Calculated properties

compound  symmetry  system  functional  free-carrier plasma energy [eV]
Y2Mn3Fe  R-3m, No. 166  wavelength: 633, thickness: 10  r2SCAN, from the optical spectrum  1.64
Sr4V3C3Cl4F4  Cmcm, No. 63  wavelength: 555, thickness: 200  r2SCAN, from the optical spectrum  1.92
Mg5Tl2Ga  I4/mcm, No. 140  -  r2SCAN, from the optical spectrum  5.41
RhPtAl2  Fm-3m  wavelength: 633, thickness: 10  PBEsol, from the optical spectrum  6.50